Simulation summary

crystal; symmetry; system; method; remark; result
MoAg; Cmme; -; SevenNet-l3i5 (machine-learned potential); doubtful: it relaxed to a cell whose proportions differ from the given one's by over 8%; lowest optical-branch frequency at the BZ center (negative for an imaginary mode) -44.05 1/cm
Ba5Ge3H; I4/mcm; -; PET-OMAD-S (machine-learned potential); -; formation energy per atom -0.5 eV/atom
Bi2Te2Se; -; 2D slab, +2% biaxial strain in its plane; HSE06@PBE; -; ionization energy 5.8 eV
HfPtS2Te2; -; 2D slab, +1.5% uniaxial strain along a shortest lattice vector; GGA-PBE; -; "unit-cell parameter a 3.780 Å; unit-cell parameter b 6.253 Å; average nearest-neighbor distance ⟨dNN⟩ 2.573 Å; vertical distance between the top and bottom atoms 3.760 Å; shortest center-to-vertex distance in the Hf coordination polyhedron 2.540 Å; d_max from Hf to its first coordination shell 2.540 Å"
SnGe2SiO8; C2; +3% biaxial strain in the (100) plane; GW (G0W0@PBE); -; calculated Eg^dir 5.507 eV
InGaPAs; R3m; -; GGA-PBE; -; "elastic modulus C33 121.9 GPa; elastic modulus C44 30.78 GPa"
CaMgCl4; C2/m; C2/m order with 50% unlike pairs; LDA; -; directional harmonic mean hole mass ⟨1/mh*⟩⁻¹ 1.242 m₀
MgSc; Pm-3m; -; vdW-DF-cx; -; "mean density of states in a window of roughly ±0.2 eV centred on EF 1.237 states/eV per atom; average Fermi velocity 3.178 10⁵ m/s"
Fe2CoCu; Pmmm; -; MACE-MPA-0 (machine-learned potential); -; lowest optical-branch frequency at the BZ center (negative for an imaginary mode) 101.2 1/cm
SnCSi2O8; C2; -2.25% biaxial strain in the (001) plane; GGA-PBE; -; "unit-cell parameter a 6.421 Å; unit-cell parameter b 6.381 Å; lattice constant c 7.222 Å; mass density 3.534 g cm⁻³; average nearest-neighbor distance ⟨dNN⟩ 1.566 Å; shortest center-to-vertex distance in the Si coordination polyhedron 1.634 Å"
half-Heusler NiZnSb; -; +1.5% uniaxial strain along [111]; rev-vdW-DF2; -; "mean density of states in a window of roughly ±0.2 eV centred on EF 0.370 states/eV per atom; average Fermi velocity 8.450 10⁵ m/s"
Cu2Ag4GaSi; R-3m; -; SevenNet-l3i5 (machine-learned potential); -; "elastic modulus C11 134.4 GPa; elastic modulus C12 104.0 GPa; elastic modulus C13 87.25 GPa; elastic modulus C33 148.6 GPa; elastic modulus C44 5.81 GPa"